{"formula": "orthorhombic GaLi3GeO5", "sg": "Pna2_1, no. 33", "xc": "r²SCAN+SOC", "spin-orbit-induced spin splitting in the valence band [meV]": 5, "spin splitting of the conduction band [meV]": 0.00}
{"formula": "monoclinic strontium pyroniobate", "sg": "C2/m, no. 12", "xc": "r²SCAN+SOC", "spin-orbit-induced spin splitting in the valence band [meV]": 0.00, "linear-in-k valence-band spin-splitting parameter [eV Å]": 0.00, "spin splitting of the conduction band [meV]": 0.00, "k-linear conduction-band spin-splitting coefficient [eV Å]": 0.00}
{"formula": "monoclinic CrAgO3F", "sg": "C2/m, no. 12", "xc": "r²SCAN+SOC", "spin-orbit-induced spin splitting in the valence band [meV]": 0.00, "linear-in-k valence-band spin-splitting parameter [eV Å]": 0.00, "spin splitting of the conduction band [meV]": 0.00, "k-linear conduction-band spin-splitting coefficient [eV Å]": 0.00}
{"formula": "monoclinic C12H22F3OP", "sg": "Cc, no. 9", "xc": "r²SCAN+SOC", "spin-orbit-induced spin splitting in the valence band [meV]": 0.00, "spin splitting of the conduction band [meV]": 0.00}
{"formula": "SrSnTeO6", "sg": "P312", "xc": "r²SCAN+SOC", "spin-orbit-induced spin splitting in the valence band [meV]": 7, "spin splitting of the conduction band [meV]": 0.00}
{"formula": "monoclinic Na3BiSiO7C", "sg": "P2_1/m, no. 11", "xc": "r²SCAN+SOC", "spin-orbit-induced spin splitting in the valence band [meV]": 0.00, "linear-in-k valence-band spin-splitting parameter [eV Å]": 0.00, "spin splitting of the conduction band [meV]": 0.00, "k-linear conduction-band spin-splitting coefficient [eV Å]": 0.00}
{"formula": "triclinic Na2In2(HPO4)4·H2O", "sg": "P-1, no. 2", "xc": "r²SCAN+SOC", "spin-orbit-induced spin splitting in the valence band [meV]": 0.00, "linear-in-k valence-band spin-splitting parameter [eV Å]": 0.00, "spin splitting of the conduction band [meV]": 0.00, "k-linear conduction-band spin-splitting coefficient [eV Å]": 0.00}
{"formula": "triclinic GaZn3AgS5", "sg": "P1, no. 1", "xc": "r²SCAN+SOC", "spin-orbit-induced spin splitting in the valence band [meV]": 0.00, "spin splitting of the conduction band [meV]": 0.00}
{"formula": "tetragonal cadmium germanium nitride", "sg": "I-42d, no. 122", "xc": "r²SCAN+SOC", "spin-orbit-induced spin splitting in the valence band [meV]": 0.00, "spin splitting of the conduction band [meV]": 0.00}
{"formula": "monoclinic C8H6Br4", "sg": "P2_1/c, no. 14", "xc": "r²SCAN+SOC", "spin-orbit-induced spin splitting in the valence band [meV]": 0.00, "linear-in-k valence-band spin-splitting parameter [eV Å]": 0.00, "spin splitting of the conduction band [meV]": 0.00, "k-linear conduction-band spin-splitting coefficient [eV Å]": 0.00}
{"formula": "monoclinic BiLaS3", "sg": "P2_1/m, no. 11", "xc": "r²SCAN+SOC", "spin-orbit-induced spin splitting in the valence band [meV]": 0.00, "linear-in-k valence-band spin-splitting parameter [eV Å]": 0.00, "spin splitting of the conduction band [meV]": 0.00, "k-linear conduction-band spin-splitting coefficient [eV Å]": 0.00}
{"formula": "rhombohedral Pt2KSe3", "sg": "R-3m, no. 166", "xc": "r²SCAN+SOC", "spin-orbit-induced spin splitting in the valence band [meV]": 0.00, "linear-in-k valence-band spin-splitting parameter [eV Å]": 0.00, "spin splitting of the conduction band [meV]": 0.00, "k-linear conduction-band spin-splitting coefficient [eV Å]": 0.00}
{"formula": "triclinic NH4(C2HO4)(C2H2O4)·2H2O", "sg": "P-1, no. 2", "xc": "r²SCAN+SOC", "spin-orbit-induced spin splitting in the valence band [meV]": 0.00, "linear-in-k valence-band spin-splitting parameter [eV Å]": 0.00, "spin splitting of the conduction band [meV]": 0.00, "k-linear conduction-band spin-splitting coefficient [eV Å]": 0.00}
{"formula": "rhombohedral Al2TlKBr8", "sg": "R-3, no. 148", "xc": "r²SCAN+SOC", "spin-orbit-induced spin splitting in the valence band [meV]": 0.00, "linear-in-k valence-band spin-splitting parameter [eV Å]": 0.00, "spin splitting of the conduction band [meV]": 0.00, "k-linear conduction-band spin-splitting coefficient [eV Å]": 0.00}
{"formula": "monoclinic bismuth triselenide", "sg": "P2_1/m, no. 11", "xc": "r²SCAN+SOC", "spin-orbit-induced spin splitting in the valence band [meV]": 0.00, "linear-in-k valence-band spin-splitting parameter [eV Å]": 0.00, "spin splitting of the conduction band [meV]": 0.00, "k-linear conduction-band spin-splitting coefficient [eV Å]": 0.00}
{"formula": "Fr2PCl7", "sg": "Fm-3m", "xc": "r²SCAN+SOC", "spin-orbit-induced spin splitting in the valence band [meV]": 0.00, "linear-in-k valence-band spin-splitting parameter [eV Å]": 0.00, "spin splitting of the conduction band [meV]": 0.00, "k-linear conduction-band spin-splitting coefficient [eV Å]": 0.00}
{"formula": "monoclinic AgTlRbF3", "sg": "P2_1/m, no. 11", "xc": "r²SCAN+SOC", "spin-orbit-induced spin splitting in the valence band [meV]": 0.00, "linear-in-k valence-band spin-splitting parameter [eV Å]": 0.00, "spin splitting of the conduction band [meV]": 0.00, "k-linear conduction-band spin-splitting coefficient [eV Å]": 0.00}
{"formula": "tetragonal TiCaN2", "sg": "P4/nmm, no. 129", "xc": "r²SCAN+SOC", "spin-orbit-induced spin splitting in the valence band [meV]": 0.00, "linear-in-k valence-band spin-splitting parameter [eV Å]": 0.00, "spin splitting of the conduction band [meV]": 0.00, "k-linear conduction-band spin-splitting coefficient [eV Å]": 0.00}
{"formula": "rhombohedral Li2HfO6H6", "sg": "R-3, no. 148", "xc": "r²SCAN+SOC", "spin-orbit-induced spin splitting in the valence band [meV]": 0.00, "linear-in-k valence-band spin-splitting parameter [eV Å]": 0.00, "spin splitting of the conduction band [meV]": 0.00, "k-linear conduction-band spin-splitting coefficient [eV Å]": 0.00}
{"formula": "tetragonal PdRbAsS4", "sg": "I4/mcm, no. 140", "xc": "r²SCAN+SOC", "spin-orbit-induced spin splitting in the valence band [meV]": 0.00, "linear-in-k valence-band spin-splitting parameter [eV Å]": 0.00, "spin splitting of the conduction band [meV]": 0.00, "k-linear conduction-band spin-splitting coefficient [eV Å]": 0.00}
{"formula": "orthorhombic AlSc3C3", "sg": "Pnma, no. 62", "xc": "r²SCAN+SOC", "spin-orbit-induced spin splitting in the valence band [meV]": 0.00, "linear-in-k valence-band spin-splitting parameter [eV Å]": 0.00, "spin splitting of the conduction band [meV]": 0.00, "k-linear conduction-band spin-splitting coefficient [eV Å]": 0.00}
{"formula": "orthorhombic Cs5AtBr4", "sg": "Immm, no. 71", "xc": "r²SCAN+SOC", "spin-orbit-induced spin splitting in the valence band [meV]": 0.00, "linear-in-k valence-band spin-splitting parameter [eV Å]": 0.00, "spin splitting of the conduction band [meV]": 0.00, "k-linear conduction-band spin-splitting coefficient [eV Å]": 0.00}
{"formula": "C18H16Cl2N4Pd", "sg": "P-1", "xc": "r²SCAN+SOC", "spin-orbit-induced spin splitting in the valence band [meV]": 0.00, "linear-in-k valence-band spin-splitting parameter [eV Å]": 0.00, "spin splitting of the conduction band [meV]": 0.00, "k-linear conduction-band spin-splitting coefficient [eV Å]": 0.00}
{"formula": "orthorhombic NbCu2KS4", "sg": "Ama2, no. 40", "xc": "r²SCAN+SOC", "spin-orbit-induced spin splitting in the valence band [meV]": 0.00, "spin splitting of the conduction band [meV]": 0.00}